DFT results

| Compound | Symmetry | System | Functional | Remark | Result |
|---|---|---|---|---|---|
| reaction MoH2Cp2* + H* → MoHCp2* + H2* on Si-terminated hexagonal MoSi2(10-11) | - | - | r²SCAN+rVV10//rev-vdW-DF2 | this method puts whole depositions too far uphill; the surface itself rearranges | ΔEr (each adsorbed species calculated separately) -0.39 eV |
| the gas-phase reaction AsH2(tBu) → AsH2 + tBu | - | - | PBE0-D3(BJ) | - | reaction enthalpy for bond cleavage at 298 K 225.0 kJ mol⁻¹; molar reaction entropy Δ_rS_m at 298 K and 1 bar 184 J/(mol K) |
| vacuum-separated HfO2 (100) slab containing 8 cation planes and constructed from the tetragonal structure (space group P42/nmc) | - | Miller indices referred to a 3.6 × 3.6 × 5.2 Å cell, under -3% biaxial strain, clean surfaces | r²SCAN on r²SCAN+rVV10 geometries | not checked against measurements | E_rel of the parent bulk at equal strain (ref. unstrained bulk m-phase, P21/c) 227.7 meV per cation |
| complex of one oxygen vacancy and 2 hydrogen atoms near the a-HfO2/a-InGa3Zn2O8 interface | - | a-HfO2 side of interface 1, d = 5.8 Å | HSE06 | one site in one model; one charge is only metastable; the passivant doesn't stay bonded at the defect; this method missed its lab check | +4/+3 trap level above the valence band edge of amorphous InGa3Zn2O8 4.83 eV; +4/+2 trap level above the valence band edge of amorphous InGa3Zn2O8 3.18 eV |
| gaseous MgCl(NH2) | - | name: amidochloromagnesium | binary-encounter-Bethe (BEB) theory on Hartree-Fock orbitals with an ωB97M-V threshold | not checked against measurements | electron-impact ionisation rate coefficient for Maxwellian electrons at kT = 2 eV 2.8e-16 m³/s; electron-impact ionisation rate coefficient for Maxwellian electrons at kT = 3 eV 2.2e-15 m³/s; electron-impact ionisation rate coefficient for Maxwellian electrons at kT = 5 eV 1.4e-14 m³/s; electron-impact ionisation rate coefficient for Maxwellian electrons at kT = 10 eV 6.7e-14 m³/s |
| amorphous phase of In-Ga-Zn-O with 4:1:1 cation stoichiometry | - | O atom (neighbours Ga at 1.96 Å (which has 4 O), Zn at 2.01 Å (4 O), In at 2.05 Å (4 O); 1.81 Å from the defect) at an O vacancy (charge +2; the missing O was bonded to 3 In and 1 Ga; nearest metals Ga at 1.6 Å, In at 2.1 Å, In at 2.5 Å, In at 2.8 Å and In at 3.3 Å) | r²SCAN with half a core hole | such values missed their lab check; a learned potential made the glass | O K-edge XAS onset shift vs. the same atom in the defect-free structure -0.45 eV; O K-edge XAS spectral centroid relative to that of the same atom in the absence of the defect -0.52 eV |
| an isolated pair of neutral Kr and Bi atoms | - | lowest electronic state found, relative to the separate atoms | scalar-relativistic LDA | not checked against measurements; lacks spin-orbit coupling, which matters here | interaction energy at a separation of 1.1 Å 181.8 eV; interaction energy at a separation of 1.2 Å 122.5 eV; interaction energy at a separation of 1.3 Å 83.98 eV; interaction energy at a separation of 1.4 Å 58.08 eV; interaction energy at a separation of 1.5 Å 40.33 eV; interaction energy at a separation of 1.6 Å 28.05 eV |
| low-density amorphous InGaZnO4 (4.75 g/cm³) | - | O atom (bonded to 2 In and 2 Zn; 3.45 Å from the defect) at an O vacancy (charge 0; the missing O was bonded to 1 In, 1 Ga and 1 Zn; nearest metals In at 1.6 Å, Ga at 1.7 Å, Zn at 1.8 Å, In at 3.7 Å and Zn at 4.0 Å) | HSE06 on r²SCAN geometries | such values missed their lab check; a learned potential made the glass | ¹⁷O C_Q 2.06 MHz |
| Cl-covered Si(001)-2×1 | - | reaction H2(g) + Cl* → H* + HCl(g) (exchange with a surface group; the two bonds swap partners) at a surface Si atom, in-plane supercell area 2.36 nm² | HSE06-D3(BJ)//r²SCAN+rVV10 | not checked against measurements | adsorption energy before reaction (negative if bound) -0.05 eV; energy of the separated products relative to the separated reactants 0.75 eV; reaction energy ΔE, separated reactants → adsorbed products (before desorption) 0.59 eV; desorption energy E_des (gaseous product) 0.15 eV |
| the aqueous cleavage of the Si-N bond of Si(NHSiH3)2(OH)-NHSiH3 (a cluster model of silicon nitride) by HF with HCl | - | 3 further explicit waters, etchant at 1 mol/L, its parts already together, associative path | r²SCAN-D4/SMD//B3LYP-D4 | this method missed its lab check; the change with temperature is unreliable; ωB97M-V's Si-N barriers are far below those from measured etch rates | log10 of the pseudo-first-order Eyring rate constant per bond in s⁻¹ at 80 °C and 1 mol/L preassociated etchant 6.7 |
| gas-phase dissociation In(NHMe) → In + NHMe | - | - | ωB97M-V//ωB97X-D3(BJ) | not checked against measurements | bond dissociation energy at 0 K 2.66 eV |
| amorphous SiO2 with 4.1×10¹⁴ OH/cm² | - | HfCl4 adsorbed on a full inhibitor layer of HCOOH (bound by HCOOH + OH* → CHO2* + H2O; 4.1 per nm²), less one molecule per cell,, in-plane cell area 1.45 nm² | transition-state theory on optB88-vdW//r²SCAN+rVV10 | not checked against measurements; one patch of a glass that a learned potential made; the slab has a lower form; with estimated vibrations | Arrhenius parameter Ea of molecular desorption at 250 °C 1.05 eV; log10 k_des (k_des in s⁻¹) for desorption of the intact molecule at 150 °C 5.2; log10 k_des (k_des in s⁻¹) for desorption of the intact molecule at 250 °C 7.7; log10 k_des (k_des in s⁻¹) for desorption of the intact molecule at 350 °C 9.3 |
| TiN (titanium(III) nitride) | Fm-3m | point defect Ru_N | PBEsol on r²SCAN geometries | not checked against measurements | heat of solution of ruthenium (references: bulk Ru, N2) 8.38 eV |
| tetragonal germanium oxide | - | point defect As_i, optimal growth conditions for doping, As at 0 eV on a chemical-potential scale where the pure element is 0 | r²SCAN with HSE06 band edges + a hydrogenic model with r²SCAN's band mass | a lower state may be missing; not checked against measurements | formation energy at the VBM for charge state 0 8.89 eV |
| formation of CH3COOH and SiHF2(OGeH3) from CH3C(O)OOH and SiHF2(GeH3) in aqueous solution | - | 1 M undissociated species in pure water, implicit solvent only | LC-ωPBE-D3(BJ)/SMD//B3LYP-D4 | checked against only a few measurements | Gibbs free energy change for the reaction at 25 °C -477.2 kJ mol⁻¹ |
| MoC | P-6m2 | H migration by the interstitial mechanism, no tunneling, in the fastest direction, along [001], under 1 bar of H2, as if the solution stayed dilute and no compound formed | RPBE + harmonic transition-state theory on rescaled r²SCAN geometries and vibrations | not checked against measurements; the barrier along one axis is at rougher settings; one hop wasn't confirmed by a DFT saddle, so a barrier may be higher | log10 permeability in atoms/(m·s) at 100 °C 3.7; log10 permeability in atoms/(m·s) at 400 °C 10.8; log10 permeability in atoms/(m·s) at 800 °C 14.1 |
| amorphous phase of In-Ga-Zn-O with 1:3:2 cation stoichiometry | - | Zn atom (bonded to 4 O; 3.90 Å from the defect) at an O vacancy holding one H (charge -1; as H on metal; the missing O was bonded to 1 Ga and 3 Zn; nearest metals Ga at 1.6 Å, Zn at 1.6 Å, Ga at 2.0 Å, Ga at 3.2 Å and Ga at 3.3 Å) | r2SCAN | not checked against measurements; a learned potential made the glass; it may ionize in a larger cell; metals trap two of the electrons, and in HSE06 such forms are almost never as stable as charge +1; without the cell's charged background, about 0.2 eV higher per unit of positive charge; with the core hole its sign may differ | initial-state Zn 1s core-level shift (CLS) from the mean Zn binding energy in the defect-free film -0.12 eV; Zn 1s binding energy shift without final-state effects, relative to the same atom in the absence of the defect 0.13 eV |
| thermal ALD of Ru on Ru(0001) from Ru(C6H6)(tmm), then O2 | - | doses: 10 Pa for 2 s then 100 Pa for 10 s, with 5 s purges, tmm: trimethylenemethane | a mean-field microkinetic model on rev-vdW-DF2 (worse than guessing on published processes) | this model missed its lab check; the model has no sink for the precursor's carbon, so any that stays limits growth; no sign that the precursor is stable; rests on which adsorbates are assumed to crowd each other; the precursor may go on decomposing, so the real window may end far lower; the film may be impure | top of the ALD temperature window over a 50 to 400 °C sweep 400 °C |
| 4H-carborundum | - | H_i-Mg_Si complex, 4H polytype, charge +1, spin 1, on the quasi-cubic site of Si, about Cs symmetry, nucleus: Si with 4 C at 1.85 to 1.90 Å, 3.74 Å from the atom with the most spin | r²SCAN on HSE06 geometries | the isotropic part lacks core polarization | ²⁹Si a_iso 9.84 MHz; ²⁹Si anisotropic hyperfine parameter b (with A∥ = a + 2b) 0.22 MHz |
| free-standing (111) slab of polar orthorhombic (Pca21) ZrO2 with 8 cation layers | - | bulk P along [001], H2O surface density of 4 per 46 Å² on each of the two faces | one-shot HSE06 on r²SCAN+rVV10 orbitals and geometries | not checked against measurements; includes the effect of the field from its faces' net charge | surface excess energy per unit area relative to the parent crystal and gaseous H2O at 0 K, averaged over both sides -0.028 J/m²; relative energy ΔE taking the bulk m-phase (P21/c) and isolated H2O at 0 K as zero 57.3 meV per cation |
| zinc-blende boron monoarsenide | - | point defect O_As, defect charge +1, O in a relaxed off-site position, scattering by free carriers excluded, 1e20 defects per cm³ | HSE06 (partly with r²SCAN force constants) + T-matrix and Boltzmann transport | the same calculation in r2SCAN missed its lab check on dopants that give free carriers; from a small supercell, whose images affect the defect strongly | mean phonon-defect scattering rate τ⁻¹ at a frequency of 1.5 THz 1.3 ns⁻¹; mean phonon-defect scattering rate τ⁻¹ at a frequency of 2 THz 4.1 ns⁻¹; mean phonon-defect scattering rate τ⁻¹ at a frequency of 3 THz 24 ns⁻¹; mean phonon-defect scattering rate τ⁻¹ at a frequency of 4 THz 89 ns⁻¹; mean phonon-defect scattering rate τ⁻¹ at a frequency of 6 THz 100 ns⁻¹; mean phonon-defect scattering rate τ⁻¹ at a frequency of 8 THz 110 ns⁻¹ |
| oxygen vacancy in amorphous In–Ga–O (In:Ga = 1:5) | - | N = 180 atoms, sample 3 | DD-PBE0 + transition-state theory with r²SCAN prefactors | a learned potential made the glass; not checked against measurements; corrected for the glass's own relaxation | Ea of defect diffusion in charge state +2, 100–400 °C 1.89 eV; common logarithm of the pre-exponential diffusion constant D₀ in cm² s⁻¹, charge state +2, 100 to 400 °C -1.4 |
| vacancy-compensated, anion-doped Pca2₁ ZrO2 with N on 3.12% of anion sites and 1.56% of O sites empty | - | unstrained Zr32O61N2 supercell | HSE06 | not checked against measurements | arithmetic mean of the Voigt and Reuss bulk moduli 213 GPa; modulus of rigidity (Hill average) 105 GPa |
| MoO2(NH) bound to the (001) face of β-Mo2N terminated by both molybdenum and nitrogen | - | - | rev-vdW-DF2 | - | shortest bond between an Mo atom of the adsorbate and an Mo atom of the surface 2.66 angstrom; d(N_ads–Mo_surf), shortest 2.05 angstrom; d(O_ads–Mo_surf), shortest 2.00 angstrom; adsorbate Mo–N bond length 1.93 angstrom; adsorbate N–H bond length 1.02 angstrom; longest Mo-O bond length in the adsorbate 1.85 angstrom |
| CH2NH adsorbed on Mo(111) | - | - | detailed balance with unit sticking on rev-vdW-DF2 | this method missed its lab check on binding energies | log10 of the desorption rate constant in s⁻¹ at 200 °C -7.5; log10 of the desorption rate constant in s⁻¹ at 300 °C -3.2; log10 of the desorption rate constant in s⁻¹ at 400 °C -0.2 |
| e + IrCl2Br → Cl + IrClBr+ + 2e (dissociative ionization, gas phase) | - | - | CCSD(T)//ωB97X-D3(BJ) | not checked against measurements; a ground state's spin is unsure | reaction threshold energy from thermochemistry at 0 K 12.28 eV |
| conversion of Rh(cyclo[CCHCHCHCH])* to Rh* and cyclo[CCHCHCHCH]* on RhAl(110) with both Al and Rh in the terminating layer | - | - | harmonic transition-state theory on rev-vdW-DF2 | this method missed its lab check on barriers; the saddle has no imaginary mode on a rigid slab | log10 of the forward rate constant in s⁻¹ at 200 °C 6.0; log10 of the forward rate constant in s⁻¹ at 300 °C 7.2; log10 of the forward rate constant in s⁻¹ at 400 °C 8.0; base-10 logarithm of the per-site reverse rate constant in s⁻¹ at 300 °C and unit coverages 12.0 |
| the reaction Al(N(CH3)2)* + H* → Al* + HN(CH3)2* on Al-terminated γ-TiAl(110) | - | - | harmonic transition-state theory on rev-vdW-DF2 | this method missed its lab check on barriers | 200 °C forward rate constant per site at unit coverages, log10(k/s⁻¹) -3.2; 300 °C forward rate constant per site at unit coverages, log10(k/s⁻¹) -0.2; 400 °C forward rate constant per site at unit coverages, log10(k/s⁻¹) 1.9; base-10 logarithm of the per-site reverse rate constant in s⁻¹ at 300 °C and unit coverages 7.4 |
| amorphous phase of In-Ga-Zn-O with 1:1:4 cation stoichiometry | - | H atom (of a hydroxyl; nearest O at 0.974 and 2.07 Å; its O has Zn at 2.01 Å (which has 4 O), Zn at 2.09 Å (5 O), In at 2.21 Å (6 O)) at interstitial H (charge +1; as a hydroxyl; nearest metals Zn at 2.3 Å, Zn at 2.5 Å, Zn at 2.5 Å, In at 2.6 Å and Ga at 2.7 Å) | LAK on r²SCAN geometries | such values missed their lab check, which had only other elements; a learned potential made the glass | ²H C_Q 0.270 MHz; EFG asymmetry parameter η 0.02 |
| C | Fd-3m | Ni on C's site, net spin 0 μB at charge +2 and 1 μB at charge +1 | r2SCAN | such values missed their lab check | Franck–Condon relaxation energy in charge state +2 after a vertical transition from charge state +1 0.21 eV; Huang–Rhys factor on the q = +2 potential energy surface, starting from the q = +1 structure 4.6; 1D effective phonon energy ħΩ, charge +2, +2/+1 CCD 46 meV; Franck–Condon relaxation energy in charge state +1 after a vertical transition from charge state +2 0.19 eV; Huang–Rhys factor on the q = +1 potential energy surface, starting from the q = +2 structure 4.2; 1D effective phonon energy ħΩ, charge +1, +2/+1 CCD 46 meV |
| AlI3 on the Al/Co-terminated (110) surface of CoAl | - | - | rev-vdW-DF2 | an adsorbate has partly split | ΔE_ZPE upon adsorption 0.01 eV; q_Bader(ads) 0.05 e; adsorbate-induced work function change, one adsorbate per 0.91 nm² -0.22 eV; highest unscaled harmonic adsorbate frequency ω_max 419 cm-1 |
| second transition state in the aqueous cleavage of the Si-C bond of SiF3-CH3 (a cluster model of a low-k organosilicate) by HF2⁻ | - | 1 further explicit water, etchant at 1 mol/L, associative path; at this point: Si-F forms, Si-C breaks and 2 H transfers | ωB97M-V/SMD//B3LYP-D4 | - | Si–C(leaving group) Wiberg bond index 0.43; charge of the central Si in Knizia's intrinsic atomic orbital scheme 1.96 e; intrinsic atomic orbital (IAO) charge of the departing carbon -0.96 e; Wiberg bond index of the forming Si–F bond 0.47 |